Calculated properties

- SrIr2Ga5 (Immm): DFT (r2SCAN) volume 19 A^3/atom